[r²SCAN+rVV10] single Mn atom adsorbed on clean AlN(10-10): shortest distance to an N atom at the transition state of the lowest-barrier hop = 2.27 Å, adatom z coordinate at the saddle point of the easiest hop, with the clean surface's topmost atom at z = 0 = 1.55 Å, Bader charge at the saddle point of the lowest-barrier hop = 0.43 e, adatom local spin magnetic moment, magnitude, by Hirshfeld analysis at the saddle of the minimum-barrier hop = 4.97 μ_B
[r²SCAN ΔSCF] amorphous Ga-Zn oxide (Ga:Zn = 2:1), Zn atom (neighbours O at 1.90, 1.90 and 1.94 Å; nearest metal Zn at 2.97 Å; 2.58 Å from the defect) at an O vacancy (charge +2; the missing O was bonded to 2 Ga and 1 Zn; nearest metals Zn at 2.6 Å, Ga at 2.9 Å, Ga at 3.0 Å, Ga at 3.1 Å and Ga at 3.2 Å) (remark: not checked against measurements; a learned potential made the glass; without the cell's charged background, about 0.2 eV higher per unit of positive charge): Zn 2p XPS binding energy shift vs. the mean over Zn atoms in the defect-free film = 0.50 eV
[ωB97X-D3(BJ)] gaseous Rh(acac), name: (acetylacetonato)rhodium (remark: a ground state's spin is unsure): net atomic charge of rhodium in the Hirshfeld scheme = 0.26 e, acac ligand charge (Hirshfeld) = -0.26 e
[RPBE ΔSCF on r²SCAN+rVV10 geometries] Ru(0001) slab with H adatoms in threefold fcc sites at full monolayer coverage, O atom (in C4H10AlO; bonded to C and Al, and to Ru of the surface) of reacted AlMe2(OiPr) (split into C4H10AlO (on Ru) and CH4 (with H from the slab, with no bond to the surface)), at a coverage of 0.99/nm² (remark: not checked against measurements; other products may be lower): core-level O 1s binding-energy shift (relative to O bonded to C and Al in gaseous AlMe2(OiPr), after adding the adsorbate-free surface's work function) = -1.14 eV
[transition-state theory on rev-vdW-DF2//r²SCAN+rVV10 (no better than guessing on published processes)] bare W(110) vs. amorphous Si3N4, NH2 and NH densities 4.3 and 4.3 nm⁻², initial uptake of MoCl5 after the inhibitor trimethylamine (100 Pa; a full layer wherever it stays), precursor partial pressure 10 Pa (remark: this method missed its lab check on sticking probabilities; first steps on ideal surfaces, not a film's selectivity; one patch of a glass that a learned potential made; the limits are for a further step that takes 1 s or no time; the slab has a lower form; this approach missed its lab check on selectivity; uptake on Si3N4 may be too high; uptake on W(110) is rough): lower limit of log10 of the uptake-rate ratio W(110)/Si3N4 at 550 °C = 0.4, upper limit of log10(R_W(110)/R_Si3N4) for uptake at 550 °C = 1.4
[HSE06//r²SCAN+rVV10] initially clean GaN(10-10) with 2.0 adsorbed HF molecules per nm², 0.99 nm² surface cell: highest occupied energy level in the top half of the slab with respect to vacuum = -7.19 eV, local LUMO energy in the slab's upper half (vacuum level as zero) = -4.20 eV
[CCSD(T)//ωB97X-D3(BJ)] the gas-phase ligand exchange IrCp(CO)2 + Al(CH3)3 → Ir(CH3)(CO)2 + Al(CH3)2Cp (remark: not checked against measurements): H(products) − H(reactants) at 298 K = 184.8 kJ mol⁻¹
[scalar-relativistic MP2] an isolated pair of neutral Co and Y atoms, lowest electronic state found, relative to the separate atoms (remark: not checked against measurements): E_int at R = 0.8 Å = 291.7 eV, E_int at R = 0.9 Å = 165.1 eV, E_int at R = 1 Å = 95.05 eV, E_int at R = 1.1 Å = 54.17 eV
[r²SCAN+rVV10] adsorbed CF2 on hydroxylated bixbyite-type In2O3(111), 3.4 bridging OH/nm², not dissociated, surface concentration 0.56E14 cm-2 (remark: electrons probably enter the slab's conduction band, so it's sensitive to the cell and method; a lower structure may have been missed; a bond of the surface opens): nonlocal dispersion contribution to the adsorption energy = -0.21 eV, change in vibrational zero-point energy (ZPE) due to adsorption = 0.15 eV, harmonic wavenumber of the highest-frequency adsorbate mode = 1198 cm-1
[ωB97M-V//ωB97X-D3(BJ)] gaseous SiMe(SiH3), name: methyl(silyl)silicon: Si 3p character of the excess-electron orbital in the relaxed anion = 89 %, H 1s character of the excess-electron orbital in the relaxed anion = 9 %, r.m.s. radius of the attached electron's orbital in the geometry-optimised anion = 2.0 Å
[optB88-vdW//rev-vdW-DF2] the reaction SiFI3* → SiI3* + F* on Si-terminated Mo3Si(110) (remark: not checked against measurements): ΔE_rxn (species adsorbed separately) = -0.05 eV
[rev-vdW-DF2] SiHCl3 adsorbed on Si-terminated PtSi(011) (axes b < a < c) (remark: this method missed its lab check on binding energies): adsorption free energy in the harmonic approximation at 200 °C and 10 Pa = 0.82 eV, adsorption free energy in the harmonic approximation at 300 °C and 10 Pa = 1.05 eV, adsorption free energy in the harmonic approximation at 400 °C and 10 Pa = 1.28 eV